LAK ΔSCF on r2SCAN geometries predicts that the O atom (of those within 4 Å) whose 1s level changes most at an O vacancy holding one H (charge +1) in amorphous mixed oxide of indium, gallium and zinc in the atomic proportions 2:3:1 (remark: not checked against measurements; a learned potential made the glass; without the cell's charged background, about 0.2 eV higher per unit of positive charge; some sites include a lasting rearrangement of the glass) has a mean shift in O 1s core-electron binding energy (ΔCEBE) across 24 sites, measured from the oxygen average in the defect-free film of 0.15 eV, a minimum ΔE_B(O 1s) over 24 sites, referenced to the mean for O in the defect-free film of -0.44 eV, an E_b(O 1s, highest of 24 sites) − E_b(O 1s, defect-free film mean) of 0.88 eV, an O 1s XPS binding energy shift from the oxygen average of the defect-free film, mean of the 3 sites coordinated to 2 Ga and 1 Zn of 0.26 eV, an O 1s XPS binding energy shift from the oxygen average of the defect-free film, mean of the 3 sites coordinated to 2 In and 1 Ga of 0.08 eV and an O 1s XPS binding energy shift from the oxygen average of the defect-free film, mean of the 3 sites coordinated to 2 In and 2 Ga of 0.05 eV. PBEsol ΔSCF on r2SCAN+rVV10 geometries predicts that a surface Hf atom (bonded to 5 O, and to F of the adsorbate; 0.9 Å below the adsorbate-free surface's top heavy atom; one of 3 alike) beside reacted ClF3 (split into ClF (on O) and 2 × F (on Hf)) on pristine monoclinic HfO2(001) (coverage = 0.95/nm2) (remark: its lab check passed, but had no case like this; the surface is metastable, as it has a lower form; other products may be lower; less sure for a transition metal in a compound) has a Hf 4f7/2 CLS relative to the substrate component of 0.19 eV. optB86b-vdW on r2SCAN geometries gives vanadium replacing Au in AuAl2 (Fm-3m, No. 225) (remark: not checked against measurements) a solution energy of V relative to bulk V and bulk Au of 3.36 eV. r2SCAN with a full core hole predicts that an O atom (neighbours In at 2.09 Å (which has 5 O), In at 2.15 Å (6 O), In at 2.18 Å (5 O), In at 2.31 Å (6 O); 2.48 Å from the defect) at an O vacancy (charge +2; the missing O was bonded to 4 In; nearest metals In at 2.1 Å, In at 2.3 Å, In at 2.5 Å, In at 2.6 Å and In at 3.3 Å) in a-InZnO (In:Zn = 2:1) (broadening = 1 eV, energy calibrated to expt. ZnO peak) (remark: such values missed their lab check; a learned potential made the glass) has an O K-edge XANES onset energy at σ = 0.25 Mb of 531.31 eV, an O K-edge XAS centroid (528–548 eV) of 538.13 eV, a position of the 1st of 3 absorption peaks at the O K edge of 533.2 eV, an O K-edge NEXAFS peak energy (2nd peak out of 3) of 537.2 eV and an O K-edge absorption peak energy (3rd of 3 peaks) of 539.6 eV. r2SCAN+rVV10 gives the short-circuited HfN(111)/Pca2_1-Hf0.5Zr0.5O2(001)/HfN(111) heterostructure with each electrode terminated by its N plane (8 cation planes thick, ordered alloy, rock-salt HfN strained to fit the film, abrupt single-domain model, polarization counted from cubic fluorite, at the interface that the polarization points away from) (remark: not checked against measurements; the electrode is strained by up to 5.3%; an electrode reconstructed) a distance between the film's outermost cation plane and the first electrode plane of 3.92 Å, an intralayer buckling of the electrode's 1st layer of 0.36 Å, an areal charge density σ of the nearer electrode half from Bader analysis of 2.11 e/nm², a mean O Bader charge (outermost O sites of the film) of -1.30 e and a greatest out-of-plane protrusion of the film's O atoms past its interfacial cation layer of 1.24 Å. r2SCAN ΔSCF predicts that C on Ge's site next to S on Ge's site in diamond-cubic Ge (Fd-3m) (at the measured lattice, charge 0, atom: C with 3 Ge at 1.94 Å, part of the defect) (remark: such values missed their lab check; one k-point can split like atoms by about 0.3 eV) has a C 1s core-level binding energy shift relative to substitutional C on the Ge site in charge state 0 of -1.68 eV, an initial-state term of ΔE_B(C 1s) (reference: C on the Ge site, defect charge 0) of -1.58 eV and a core-hole screening contribution to the C 1s binding-energy shift with respect to substitutional C_Ge with charge 0 of -0.10 eV. DFT (PBEsol) gives Sn_5 cluster on the clean GaAs(110) surface (unreacted on the surface) (remark: the same calculation in r2SCAN+rVV10 missed its lab check; the flat form isn't level) an energy difference between heaped or upright and flat-lying structures (former minus latter) of 0.18 eV. r2SCAN meta-GGA predicts that an O atom (bonded to 3 In and 1 Ga; 3.53 Å from the defect) at an O vacancy (charge 0; the missing O was bonded to 3 In and 2 Zn; nearest metals In at 1.5 Å, In at 2.3 Å, In at 2.4 Å, Zn at 2.4 Å and Zn at 2.5 Å) in amorphous mixed oxide of indium, gallium and zinc in the atomic proportions 4:1:1 (remark: not checked against measurements; a learned potential made the glass; with the core hole its sign may differ) has a ΔE_B(O 1s, initial state) with respect to the pristine-film O average of 0.66 eV and an O 1s binding energy shift in the initial-state approximation, relative to the same atom without the defect of 0.16 eV. r2SCAN ΔSCF on r2SCAN+rVV10 geometries predicts that a Mo atom (in C6MoO5; bonded to 6 C) of reacted Mo(CO)6 (split into C6MoO5 (on Si and Ti) and O (on Si and Ti)) on bare (001) surface of C54-TiSi2 (coverage = 0.64/nm2) (remark: its lab check passed, but had no case like this; the thin slab distorts; the surface is metastable, as it has a lower form; its calibration, in a metal, may not carry over; other products may be lower; less sure for a transition metal in a compound) has a Mo 3d5/2 core-level binding energy relative to E_F (calibrated against one experimental peak) of 228.27 eV. r2SCAN molecular dynamics predicts that the recoil ejection of O from the surface of rearranged form of fluorinated β-Ga2O3(010), with terminal F and bridging F (cell 1.37 nm², 0 K, O lying 1.75 Å below the highest atom (3 O-Ga bonds to the surface) recoiling with 12.45 eV at 50° from the outward normal, azimuth random and open, single trajectory) has a maximum attractive force on the departing O atom of 4.36 eV/Å, an O height change z − z_0 at the peak restoring force of 0.84 Å, an emission angle with respect to the normal at the moment the oxygen escapes the surface of 33 deg, an in-plane E_k of the O recoil as it escapes the surface of 0.25 eV, a kinetic energy of the substrate when O clears the surface of 2.10 eV and a max atomic displacement (slab atoms, at the time of O escape) of 0.61 Å. rev-vdW-DF2 predicts that the reaction SiH3N(CH3)2* → N(CH3)2* + SiH3* on Ni/Si-terminated NiSi(111) precovered with 2.6 PF3 per nm² (surface cell area 1.16 nm²) (remark: this method missed its lab check on clean surfaces' barriers; the layer rearranges into a higher form than its reference, and a lower one may exist; an adsorbed state may be short-lived; the saddle has no imaginary mode on a rigid slab) has a transition-state energy relative to the adsorbed reactant of 0.27 eV. HSE06 on r2SCAN geometries predicts that an O atom (bonded to 2 Ga and 1 Zn at 1.83 to 2.04 Å) in amorphous mixed oxide of indium, gallium and zinc in the atomic proportions 3:2:1 (quenched, defect-free, sample ID 7) (remark: such values missed their lab check; a learned potential made the glass) has a nuclear quadrupole coupling constant C_Q of ¹⁷O of 5.57 MHz. ωB97X-D3(BJ) gives the transition state of the gas-phase protolysis Ir(acac)(cod) + H2O2 → Ir(OOH)(cod) + Hacac (singlet path; Hacac: acetylacetone (enol), acac: acetylacetonate, cod: 1,5-cyclooctadiene) an imaginary frequency magnitude of 69 cm⁻¹ and a Hirshfeld charge of the first reactant fragment of -0.10 e. DFT-LDA predicts that zinc blende Al0.67Sc0.33N co-doped with 2.08% Zn and 2.08% Si on the cation sites (zero stress, one Al30Sc16SiZnN48 special quasirandom structure (SQS)) (remark: not checked against measurements) has a lattice parameter a of 4.494 Å. TASK on r2SCAN geometries gives Br-doped In2O3 (Ia-3, 9.5×10²⁰ cm⁻³, 2.08% of O sites substituted) (non-SOC calculation, ordered array of neutral impurities, host at its undoped r2SCAN lattice constants) (remark: not checked against measurements) a band velocity renormalization v/v_undoped at the Fermi surface (corrected for Brillouin-zone folding) of 1, an unfolded spectral weight at the Fermi wave vector k_F of 97 %, a contribution of bromine orbitals to the band on the Fermi surface (FS) of 1.1 % and a replaced-atom character of the undoped band at the Fermi surface of 0.9 %. r2SCAN+rVV10 gives the band of the rock of CH3 bonded to N (mixed with the antisymmetric N-C stretch of CH3 bonded to N; the 3rd highest in wavenumber of 3 such; 2 modes per cell) at the reacting site after the step SiMe3(NMe2) → SiMe3* + NMe2* on ruthenium(0001) carrying a quarter monolayer of oxygen in hcp hollows, (2×2) (cell area 1.0 nm²) (remark: such values missed their lab check in r2SCAN+rVV10; the product may have lower forms) an ω_harm (intensity-weighted mean) of 1052 cm⁻¹ and a harmonic frequency with H replaced by D of 820 cm⁻¹.